First-principles data

We ran DFT (PBEsol) on Ga2Al2Sb3As (P3m1) (remark: without LO-TO splitting) and found that its highest Γ-point phonon frequency is 327 cm^-1.
We ran DFT (PBEsol) on Co11Si5 (Pm-3m) (remark: without LO-TO splitting) and found that its highest Γ-point phonon frequency is 403 cm^-1.